Calculated properties

| crystal | system | method | remark | layer-resolved ECoN averaged over both slab faces, cation layer 1 from the surface | layer-resolved ECoN averaged over both slab faces, cation layer 2 from the surface | layer-resolved ECoN averaged over both slab faces, cation layer 3 from the surface |
|---|---|---|---|---|---|---|
| a free-standing (101) film of 5 cation layers cut from tetragonal (P42/nmc) HfO2 | indexed on a 3.6 × 3.6 × 5.2 Å cell, with 1 × (O added as a peroxide) on each face per 45 Å² cell | r2SCAN+rVV10 | not checked against measurements | 6.2 | 7.1 | 7.0 |
| a free-standing (010) film of 6 cation layers cut from antipolar orthorhombic (Pbca) ZrO2 | indexed on a 10.1 × 5.3 × 5.1 Å cell, with 2 × (O replaced by NH) on each face per 51 Å² cell | r2SCAN+rVV10 | not checked against measurements | 5.3 | 6.7 | 6.8 |
| freestanding Hf0.5Zr0.5O2 membrane with (-111) faces and 5 cation layers, derived from the monoclinic P21/c polymorph | ordered in alternate Hf and Zr planes, 1×2 simulation cell, zero adsorbate coverage | r2SCAN+rVV10 | not checked against measurements | 5.8 | 6.8 | 6.7 |